Computed values

TiSiC2 (P3m1), +2% biaxial strain in the (0001) plane by GGA-PBE (remark: doubtful) => static dielectric constant 23.1